With CCSD(T)//ωB97X-D3(BJ), we obtain for the gas-phase ion-pair formation e⁻ + NbH3 → NbH2⁺ (rearranged) + H⁻ + e⁻ (remark: not checked against measurements; a structure keeps a stray imaginary mode) a thermodynamic threshold (T = 0 K) of 9.12 eV. With PBE0-D3(BJ)//ωB97X-D3(BJ), we obtain for the CClBrI⁺ + H + 2e⁻ channel in electron ionization of gaseous CHClBrI a thermodynamic threshold (T = 0 K) of 11.49 eV. Calculations on the reaction SnCl3(NC4H8)(g) + e⁻ → SnCl2(NC4H8)⁻(g) + Cl(g) (ligand: pyrrolidino) with B2GP-PLYP-D3(BJ)//ωB97X-D3(BJ) (remark: not checked against measurements) yield a thermodynamic threshold (T = 0 K) of 0.10 eV. Calculations on the gas-phase ion-pair formation e⁻ + Si(iPr)3 → Si(iPr)2⁻ + iPr⁺ + e⁻ with B2GP-PLYP-D3(BJ)//ωB97X-D3(BJ) (remark: not checked against measurements) yield a thermodynamic threshold (T = 0 K) of 9.03 eV. Calculations on the Fe(O2CH)⁺ + O2CH⁻ channel in the electron-impact ion-pair dissociation of gas-phase Fe(O2CH)2 with B2GP-PLYP-D3(BJ)//ωB97X-D3(BJ) (remark: not checked against measurements) yield a thermodynamic threshold (T = 0 K) of 8.91 eV. Calculations on the gas-phase dissociative ionization e⁻ + 2-C5F8 → CF3CCCF2⁺ + CF3 + 2 e⁻ (parent molecule: octafluoro-2-pentyne) with ωB97M-V//ωB97X-D3(BJ) yield a thermodynamic threshold (T = 0 K) of 12.19 eV. Calculations on the gas-phase reaction e + C2F5Br → CF2BrCF2 + F⁺ + 2e (parent molecule: bromopentafluoroethane) with CCSD(T)//ωB97X-D3(BJ) yield a thermodynamic threshold (T = 0 K) of 22.61 eV. With PBE0-D3(BJ)//ωB97X-D3(BJ), we obtain for the O⁻ + OCH3⁺ (rearranged) ion-pair channel of gas-phase CH3OO under electron impact (parent molecule: methylperoxyl radical) (remark: not checked against measurements) a thermodynamic threshold (T = 0 K) of 8.60 eV. Calculations on the reaction TaHF2(g) + e⁻ → TaF2⁻(g) + H(g) with B2GP-PLYP-D3(BJ)//ωB97X-D3(BJ) (remark: not checked against measurements; a ground state's spin is unsure) yield a thermodynamic threshold (T = 0 K) of 1.72 eV. With ωB97M-V//ωB97X-D3(BJ), we obtain for the gas-phase dissociative ionization e⁻ + Si(NMe2)2(NEtMe) → Si(NMe2)(NEtMe)⁺ + NMe2 + 2 e⁻ (remark: not checked against measurements) a thermodynamic threshold (T = 0 K) of 9.32 eV. Calculations on the gas-phase dissociative electron attachment e⁻ + Mg(vinyl)Cl → MgCl⁻ + C2H3 with B2GP-PLYP-D3(BJ)//ωB97X-D3(BJ) (remark: not checked against measurements) yield a thermodynamic threshold (T = 0 K) of 1.52 eV. Calculations on the reaction MgF(OH)(g) + e⁻ → MgF⁻(g) + OH(g) with B2GP-PLYP-D3(BJ)//ωB97X-D3(BJ) (remark: not checked against measurements) yield a thermodynamic threshold (T = 0 K) of 3.32 eV. Calculations on the gas-phase dissociative ionization e⁻ + Mg(OH)2 → Mg(OH)⁺ + OH + 2 e⁻ with r2SCAN-D4//ωB97X-D3(BJ) (remark: not checked against measurements) yield a thermodynamic threshold (T = 0 K) of 11.95 eV. With r2SCAN-D4//ωB97X-D3(BJ), we obtain for the gas-phase ion-pair formation e⁻ + NiCpH → NiH⁺ + Cp⁻ + e⁻ (remark: not checked against measurements) a thermodynamic threshold (T = 0 K) of 9.94 eV. Calculations on the reaction Sb(SH)2(g) + e⁻ → Sb(SH)(g) + SH⁺(g) + 2e⁻ with ωB97M-V//ωB97X-D3(BJ) (remark: not checked against measurements) yield a thermodynamic threshold (T = 0 K) of 12.83 eV. With B2GP-PLYP-D3(BJ)//ωB97X-D3(BJ), we obtain for the gas-phase ion-pair formation e⁻ + Hf(EtCp)(NMe2) → Hf(EtCp)⁺ + NMe2⁻ + e⁻ (remark: not checked against measurements; a ground state's spin is unsure) a thermodynamic threshold (T = 0 K) of 9.30 eV. With r2SCAN-D4//ωB97X-D3(BJ), we obtain for the gas-phase dissociative ionization e⁻ + SiCpMe → SiMe⁺ + Cp + 2 e⁻ (remark: not checked against measurements) a thermodynamic threshold (T = 0 K) of 10.09 eV. Calculations on the reaction InH(NH2)2(g) + e⁻ → InH(NH2)⁻(g) + NH2(g) with CCSD(T)//ωB97X-D3(BJ) (remark: not checked against measurements; a structure keeps a stray imaginary mode) yield a thermodynamic threshold (T = 0 K) of 1.63 eV. Calculations on the gas-phase dissociative ionization e⁻ + Ge(OH)(acac) → Ge(OH)⁺ + acac + 2 e⁻ (acac: acetylacetonato) with r2SCAN-D4//ωB97X-D3(BJ) (remark: not checked against measurements) yield a thermodynamic threshold (T = 0 K) of 11.02 eV. Calculations on the LaCl2 + F⁻ channel of DEA to gaseous LaFCl2 with ωB97M-V//ωB97X-D3(BJ) (remark: not checked against measurements) yield a thermodynamic threshold (T = 0 K) of 3.54 eV. Calculations on the gas-phase dissociative electron attachment e⁻ + TiCpBr3 → TiBr3 + Cp⁻ with PBE0-D3(BJ)//ωB97X-D3(BJ) (remark: not checked against measurements) yield a thermodynamic threshold (T = 0 K) of 1.41 eV. With B2GP-PLYP-D3(BJ)//ωB97X-D3(BJ), we obtain for the electron-induced dipolar dissociation of gaseous RuCl2(CO) into Cl⁻ and RuCl(CO)⁺ (remark: not checked against measurements) a thermodynamic threshold (T = 0 K) of 8.44 eV. Calculations on the gas-phase dissociative electron attachment e⁻ + SnFCl2 → SnCl2⁻ + F with PBE0-D3(BJ)//ωB97X-D3(BJ) (remark: not checked against measurements) yield a thermodynamic threshold (T = 0 K) of 1.22 eV. With r2SCAN-D4//ωB97X-D3(BJ), we obtain for the gas-phase dissociative electron attachment e⁻ + acnac → CH3C(O)CHC(CH3)NCH2 + H⁻ (parent molecule: the neutral radical of the 4-methylamino-3-penten-2-onato ligand) (remark: not checked against measurements) a thermodynamic threshold (T = 0 K) of 1.41 eV. Calculations on the gas-phase reaction e + GeO(OH)2 → Ge(OH)2 + O⁺ + 2e with B2GP-PLYP-D3(BJ)//ωB97X-D3(BJ) (remark: not checked against measurements) yield a thermodynamic threshold (T = 0 K) of 17.15 eV. Calculations on the gas-phase ion-pair formation e⁻ + GaMe(tBu) → GaMe⁺ + tBu⁻ + e⁻ with r2SCAN-D4//ωB97X-D3(BJ) (remark: not checked against measurements) yield a thermodynamic threshold (T = 0 K) of 8.88 eV. Calculations on the gas-phase dissociative electron attachment e⁻ + HfCl3(NHtBu) → HfCl2(NHtBu) + Cl⁻ with PBE0-D3(BJ)//ωB97X-D3(BJ) (remark: not checked against measurements) yield a thermodynamic threshold (T = 0 K) of 1.75 eV. Calculations on the gas-phase dissociative electron attachment e⁻ + ScCl2(SMe) → ScCl2⁻ + SMe with CCSD(T)//ωB97X-D3(BJ) (remark: not checked against measurements; spin-contaminated) yield a thermodynamic threshold (T = 0 K) of 2.26 eV. Calculations on the SiF(NH2)2⁺ + NH2⁻ channel in the electron-impact ion-pair dissociation of gas-phase SiF(NH2)3 with r2SCAN-D4//ωB97X-D3(BJ) (remark: not checked against measurements) yield a thermodynamic threshold (T = 0 K) of 10.50 eV. Calculations on the gas-phase dissociative electron attachment e⁻ + AlBr3(SMe2) → AlBr2(SMe2) + Br⁻ with B2GP-PLYP-D3(BJ)//ωB97X-D3(BJ) (remark: not checked against measurements) yield a thermodynamic threshold (T = 0 K) of 1.25 eV. With r2SCAN-D4//ωB97X-D3(BJ), we obtain for the gas-phase dissociative electron attachment e⁻ + Hf(NH2)(NMe2)2 → Hf(NH2)(NMe2) + NMe2⁻ (remark: not checked against measurements) a thermodynamic threshold (T = 0 K) of 3.64 eV. With r2SCAN-D4//ωB97X-D3(BJ), we obtain for the gas-phase ion-pair formation e⁻ + Me2S → CH3SCH2⁺ + H⁻ + e⁻ (parent molecule: dimethyl sulfide) (remark: not checked against measurements) a thermodynamic threshold (T = 0 K) of 10.18 eV.